First-principles data

## tetragonal Ti2MnNi2Al5 in No. 127
r2SCAN meta-GGA results
net moment: 0.00 μB/atom

## rhombohedral K3Fe(SO4)3 in No. 148
r²SCAN+U results
volume: 14.8 Å³/atom